Simulation summary

| Crystal | Symmetry | Case | Theory | Remark | Result |
|---|---|---|---|---|---|
| Si | - | complex formed by substitutional germanium and the carbon interstitial, charge -1, Cs symmetry, local vibrational mode: the highest of 2 | DFT (r2SCAN) | - | ω$_{harm}$ 999 cm⁻¹; harmonic mode frequency ω (64-site supercell, Brillouin zone sampled at one point) 1018 cm⁻¹; ω$_{harm}$ (¹²C → ¹³C at the defect's C) 967 cm⁻¹ |
| gaseous InF2I | - | name: difluoroiodoindium | ωB97X-D3(BJ) | - | harmonic vibrational frequency of mode 1 of 6 (ascending order) 84 cm⁻¹; harmonic vibrational frequency of mode 2 of 6 (ascending order) 121 cm⁻¹; harmonic vibrational frequency of mode 3 of 6 (ascending order) 139 cm⁻¹; harmonic vibrational frequency of mode 4 of 6 (ascending order) 238 cm⁻¹; harmonic vibrational frequency of mode 5 of 6 (ascending order) 616 cm⁻¹; harmonic vibrational frequency of mode 6 of 6 (ascending order) 620 cm⁻¹ |
| 4H-SiC | P63mc | As on Si's site next to Mg on Si's site, 4H polytype, charge +1, Cs symmetry, local vibrational mode: the highest of 4, mostly of atoms other than the defect's Mg, in a phonon gap | PBEsol at r2SCAN's lattice | its lab check passed, but had no case like this | ω$_{harm}$ 675 cm⁻¹ |
| OH-terminated α-cristobalite SiO$_2$(101) with 4.9 single Si-OH groups per nm² | - | band of the rock of CH3 bonded to O (2 modes per cell) at the reacting site after the step O-H* + Hf(MeCp)2Me(OMe) → O-Hf(MeCp)2(OMe)* + CH4, 1.6 nm² cell | rev-vdW-DF2 | such values missed their lab check in r2SCAN+rVV10; the product may have lower forms | mean harmonic wavenumber weighted by IR intensity 1149 cm⁻¹ |
| hydroxylated alpha-Al$_2$O$_3$ (0001) carrying 15.3 × 10¹⁴ bridging OH/cm² | - | band of the antisymmetric Mo-F stretch of F bonded to Mo (mixed with the Mo-O stretch of OH bonded to Mo; bend of OH bonded to two Al; the higher in wavenumber of 2 such; one mode per cell) at the reacting site after the step O-MoF5* + H2O → O-MoF4(OH)* + HF (earlier: MoF6 binds at O-H and loses F as HF), 1.4 nm² cell | r2SCAN+rVV10 | such values missed their lab check in r2SCAN+rVV10; the product may have lower forms; less sure, as it couples to atoms that were held | harmonic vibrational wavenumber ν̃ 670 cm⁻¹; ω$_{harm}$ (D in place of H) 660 cm⁻¹ |
| β-Si$_3$N$_4$(0001) covered with NH$_2$ (6.0 nm⁻²) and NH (6.0 nm⁻²) | - | gain peak (mostly the antisymmetric N-H stretch of NH2 bonded to Hf and Si) in the infrared difference spectrum (after less before, reacting groups only, field normal to the surface, 20 cm-1 line width) of the step N-H* + Hf(NMe2)4 → N-Hf(NMe2)3* + HNMe2, 1.5 nm² cell | r2SCAN+rVV10 | such values missed their lab check in r2SCAN+rVV10; the product may have lower forms | harmonic vibrational wavenumber ν̃ 3524 cm⁻¹ |
| GaN | - | complex formed by the hydrogen interstitial and interstitial nitrogen, charge 0, C1 symmetry, local vibrational mode: the 4th highest of 8, mainly a stretch of N-N | DFT (r2SCAN) | - | ω$_{harm}$ 1086 cm⁻¹; localised-mode wavenumber in the harmonic approximation for ¹⁵N rather than ¹⁴N on the defect's N site 1068 cm⁻¹; harmonic vibrational frequency with one ¹⁴N atom 1.02 Å from the defect's H replaced by ¹⁵N 1068 cm⁻¹ |
| hydroxylated (-111)-oriented monoclinic ZrO$_2$ surface with 2.3 × 10¹⁴ terminal OH, 2.3 × 10¹⁴ bridging OH and 2.3 × 10¹⁴ H$_2$O per cm² | - | band of the scissor of OH2 bonded to Zr (3 modes per cell), 1.3 nm² cell | rev-vdW-DF2 | such values missed their lab check in r2SCAN+rVV10 | mean harmonic wavenumber weighted by IR intensity 1618 cm⁻¹ |
| hydroxylated monoclinic HfO2(-111), with 2.3 terminal OH and 2.3 bridging OH per nm² | - | loss peak (mostly the O-H stretch of OH bonded to Hf) in the infrared difference spectrum (after less before, reacting groups only, field normal to the surface, 20 cm-1 line width) of the step O-H* + HfI4 → O-HfI3* + HI, 1.3 nm² cell | r2SCAN+rVV10 | such values missed their lab check in r2SCAN+rVV10; the product may have lower forms | harmonic vibrational wavenumber ν̃ 3811 cm⁻¹ |
| zinc-blende Si$_{0.5}$Ge$_{0.5}$ | F-43m, No. 216 | complex formed by the fluorine interstitial and the oxygen interstitial, an ordered alloy, charge -1, Cs symmetry, local vibrational mode: the 6th highest of 7 found about its light atoms, in a phonon gap | DFT (r2SCAN) | its lab check passed, but had no case like this; the defect has a further local mode, which wasn't calculated | ω$_{harm}$ 253 cm⁻¹; ¹⁸O-labelled mode wavenumber in the harmonic approximation (label replacing the ¹⁶O of the defect) 252 cm⁻¹ |
| clean Ru(0001) surface | - | band of the in-plane vibration of H bonded to three Ru (the higher in wavenumber of 2 such; one mode per cell) at the reacting site before the step OMe* + H* → MeOH (earlier: MeOH dissociates at a bond to H), 1.0 nm² cell | DFT (PBEsol) | such values missed their lab check in r2SCAN+rVV10 | harmonic vibrational wavenumber ν̃ 841 cm⁻¹ |
| ordered Hf$_{0.5}$Zr$_{0.5}$O$_2$ | Pc, No. 7 | complex formed by substitutional strontium on the hafnium site and the hydrogen interstitial, polar orthorhombic phase, Hf and Zr in alternate (001) planes, charge -3, C1 symmetry, local vibrational mode: the 2nd highest of 3 | DFT (r2SCAN) | - | ω$_{harm}$ 1247 cm⁻¹; ω$_{harm}$ (defect H → D) 906 cm⁻¹ |
| gaseous RhI3⁺ | - | doublet, rearranged, cation of: rhodium triiodide | ωB97X-D3(BJ) | a ground state's spin is unsure | harmonic vibrational frequency of mode 1 of 6 (ascending order) 67 cm⁻¹; harmonic vibrational frequency of mode 2 of 6 (ascending order) 94 cm⁻¹; harmonic vibrational frequency of mode 3 of 6 (ascending order) 102 cm⁻¹; harmonic vibrational frequency of mode 4 of 6 (ascending order) 167 cm⁻¹; harmonic vibrational frequency of mode 5 of 6 (ascending order) 227 cm⁻¹; harmonic vibrational frequency of mode 6 of 6 (ascending order) 295 cm⁻¹ |
| otherwise H-saturated Ge(110) surface | - | band of the scissor of SiH2 bonded to C and Ge (one mode per cell) at the reacting site after the step SiH3CH3(g) → SiH2CH3* + H* (at two bonded surface atoms (bare Ge and bare Ge)), 1.4 nm² cell | rev-vdW-DF2 | the product may have lower forms | harmonic vibrational wavenumber ν̃ 900 cm⁻¹ |
| 2H-WSe2 | P63/mmc | N on Se's site next to Nb on W's site, 2H polytype, at the measured lattice, charge 0, Cs symmetry, local vibrational mode: the highest of 3 | RPBE | - | ω$_{harm}$ 593 cm⁻¹ |
| MgO | - | complex formed by substitutional boron on the magnesium site and substitutional titanium on the magnesium site, charge +2, C1 but nearly Cs symmetry, local vibrational mode: the 3rd highest of 4, mostly of atoms other than the defect's B | HSE06 at r2SCAN's lattice | its lab check passed, but had no case like this | ω$_{harm}$ 881 cm⁻¹ |